DFT results

Crystal & Space group & Case & Method & Remark & Result \\
\hline
tetragonal CoPt3Al12 & #123 & -2.25% biaxial strain in the (001) plane & DFT-r2SCAN & doubtful & strain energy per atom 13.92 meV per atom \\
AgAu2Sb & Pmmm & - & DFT-HSE06 & - & electronic DOS in a window of about ±0.2 eV centered on the Fermi energy 0.261 states/eV per atom \\
cubic Na3AuTe2 & #214 & - & DFT-r2SCAN & - & average electron effective mass 0.27 m_e \\
tetragonal Lu3O4I & #123 & - & DFT-PBEsol & - & mean atomic volume 16.6 A^3/atom \\
orthorhombic Hf2TiNi4Ge4 & #71 & +1.6% uniaxial strain along [010], other dimensions held & SG4 & - & electronic DOS in a window of about ±0.4 eV centered on the Fermi energy 0.461 states/eV per atom; strain energy per atom 2.745 meV per atom; tension-positive uniaxial stress 4.072 GPa \\
tetragonal Sn4Ta4TeSe3 & #107 & +1% biaxial strain in the (001) plane & HSE06+D3(BJ) & - & electronic DOS in a window of about ±0.4 eV centered on the Fermi energy 0.349 states/eV per atom; strain energy per atom 1.932 meV per atom; mean in-plane stress σ∥ (positive = tensile) 1.607 GPa \\
tetragonal YbSbO4 & #141 & - & DD-r2SCANH & 4f levels left out & theoretical lowest direct bandgap 5.314 eV \\
hexagonal VCo6Ge6 & #191 & - & DFT-r2SCAN & - & mean atomic volume 12.8 A^3/atom \\
SbInPAs & R3m & - & HSEsol & doubtful: the cells may differ in a second way, such as a distortion that only some of them made, so their differences needn't come from the stated change & electronic DOS in a window of about ±0.2 eV centered on the Fermi energy 0.077 states/eV per atom \\
orthorhombic Mn2Fe3Pt2Co & #25 & - & DFT-PBEsol & - & min. optical phonon freq. at Γ (imag. as negative) 126.6 cm^-1 \\
monoclinic Pb3MoO6 & #12 & -3% biaxial strain in the (001) plane, other dimensions held & DFT-HSE06 & - & theoretical lowest direct bandgap 1.868 eV; median optical transition energy E_med 5.877 eV; strain energy per atom 19.96 meV per atom; mean in-plane stress σ∥ (positive = tensile) -6.847 GPa \\
hexagonal Ba2CoNiSb2 & #187 & - & DFT-PBEsol & - & mean atomic volume 27.0 A^3/atom \\